Calculated properties

compound, space group, system, functional, remark, result
Hf2Ti2C3N, "R-3m, no. 166", "(11-20)-oriented surface, 6.3 Å thick", r²SCAN, -, mean distance to the nearest neighbour 2.047 Å; distance between the film's outermost nuclei 4.784 Å; shortest distance between two atoms 1.953 Å
Au8In, "C2/m, no. 12", -, BLYP, doubtful: it includes the strain energy of another functional's geometry, energy of formation 0.08 eV/atom
ordered Mg0.25Zn0.75S, "I-42m, no. 121", "point defect Sb_S, 1-in-16 replacement", GGA-PBEsol, -, calculated gap between filled and empty levels 0.000 eV
BaGdO2, "C2/m, no. 12", -, GGA-PBEsol, -, lattice constant a 6.143 Å; lattice constant b 3.549 Å; lattice constant c 6.497 Å; density 8.069 g/cm³; mean distance to the nearest neighbour 2.474 Å; mean distance from O to its 3 nearest neighbours 2.370 Å
HfZr3Se6Te2, "Cm, no. 8", "point defect Br_Se (site 4 of 6), 1-in-24 replacement", rev-vdW-DF2, -, calculated gap between filled and empty levels 0.000 eV
MoTe2, -, "point defect Al_Mo in a sheet, 1-in-12 replacement", N12-SX, -, net spin moment of the cell 0.999 μB; largest spin moment on one atom 0.138 μB
MgMoN2, P63/mmc, -, M06-HF, -, calculated widest gap near the Fermi level 6.151 eV; calculated gap between filled and empty levels 6.151 eV
Zn3Ga5, "R-3m, no. 166", -, LDA, doubtful, density of states within about 0.4 eV of the Fermi level 0.385 states/eV per atom
Cs2PbF6, "P-3m1, no. 164", "(10-10)-oriented surface, 11.1 Å thick", GGA-PBEsol, -, calculated smallest direct gap 3.818 eV
MgPd5Zn2, "I4/mmm, no. 139", "neutral point defect V_Pd (13-fold site), 32-atom supercell, elemental reference states", r²SCAN, -, defect formation energy 1.53 eV
YPtPdIn, "F-43m, no. 216", "(110)-oriented surface, 4.7 Å thick", PET-MAD-S 1.6 (machine-learned potential), -, surface energy 0.97 J/m2
CaRhN, "P4/mmm, no. 123", "(110)-oriented surface, 7.5 Å thick", r²SCAN, -, surface energy 0.85 J/m2
In3PAs2, "Imm2, no. 44", "(100)-oriented surface, 8.5 Å thick", HSE06, -, ionization energy 5.40 eV
Li4Al2Ga2Te5Se3, "P1, no. 1", -, PET-OMat-S (machine-learned potential), -, shear modulus (Hill average) 15.13 GPa; Young's modulus (Hill average) 38.81 GPa; highest zone-centre vibration of the computed cell 345.0 cm⁻¹; energy of mixing from Li2AlGaTe4 and Li2AlGaSe4 in the Pc structure 5.821 meV/atom; Poisson's ratio (Hill average) 0.282; longitudinal speed of sound in a polycrystal 3.501 km/s
Hf3ZrBi2P2, "P3m1, no. 156", -, HSE06, -, calculated band gap 0.00 eV
YB6, "Pm-3m, no. 221", "(110)-oriented surface, 8.6 Å thick", LDA, -, density of states within about 0.2 eV of the Fermi level 0.276 states/eV per atom
Lu2Ge2O7, C2/m, -, r²SCAN, -, shear modulus (Hill average) 52.95 GPa; Young's modulus (Hill average) 140.8 GPa; Poisson's ratio (Hill average) 0.330; longitudinal speed of sound in a polycrystal 5.571 km/s; transverse speed of sound in a polycrystal 2.809 km/s; elastic Debye temperature 392.3 K
In2TeS4, "I4/m, no. 87", "(100)-oriented surface, 14.5 Å thick", WC, -, ionization energy 5.87 eV
PtGaSi, "P4/nmm, no. 129", "(101)-oriented surface, 10.1 Å thick", r²SCAN+rVV10, doubtful, density of states within about 0.2 eV of the Fermi level 0.452 states/eV per atom
Mn2FeGaC, "P4/mmm, no. 123", "neutral point defect Fe_Ga, 30-atom simulation cell", PBEsol+DMFT, -, largest lasting moment of a d shell in the paramagnet 2.724 μB; largest instantaneous moment of a d shell 2.957 μB
InSc2AlO6, Cm, -, r²SCAN, -, hole mass (harmonic mean over directions) 3.319 m_e
BaMgAu2Ga, "I-4m2, no. 119", "neutral point defect Mg_Au, 25-atom simulation cell", mBEEF, -, density of states within about 0.4 eV of the Fermi level 0.525 states/eV per atom
Ni6InGaN, "F-43m, no. 216", -, MACE-MPA-0 (machine-learned potential), -, bulk modulus 155 GPa
Ti3Pd4In2, "P-3m1, no. 164", "(10-10)-oriented surface, 7.7 Å thick", GGA-PBEsol, -, density of states within about 0.2 eV of the Fermi level 0.826 states/eV per atom; spin polarisation near the Fermi level 0.92 %; largest spin moment on one atom 0.554 μB
Hf2MoTi2S5Se5, Cm, -, PBEsol+DMFT, -, largest lasting moment of a d shell in the paramagnet 1.266 μB; largest instantaneous moment of a d shell 2.116 μB
Ti2ZnN, "Cmcm, no. 63", "(001)-oriented surface, 6.2 Å thick", GGA-PBEsol, -, density of states within about 0.2 eV of the Fermi level 0.741 states/eV per atom
ZnWO4, -, "(001) film, about 8 Å thick ({101} on the underlying tetragonal axes), with Se for the outermost O", GAM, -, electron affinity 5.45 eV
Cs2GeCl4Br2, I4/mmm, "(100) surface, 11.1 Å film", r²SCAN, -, electron affinity 4.79 eV
La4HfAs5, "I4, no. 79", "(100)-oriented surface, 9.4 Å thick", r²SCAN+SOC, -, density of states within about 0.2 eV of the Fermi level 0.376 states/eV per atom
CrRh2, "I4/mmm, no. 139", -, PET-OMat-S (machine-learned potential), -, lowest optical phonon at the zone centre (negative if imaginary) 128.0 cm⁻¹
TaMn5Al4, "P4/mmm, no. 123", "(110)-oriented surface, 8.4 Å thick", HSE06, -, calculated band gap 0.00 eV
MgAuZn2, "I4/mmm, no. 139", -, HSE06, -, density of states within about 0.4 eV of the Fermi level 0.204 states/eV per atom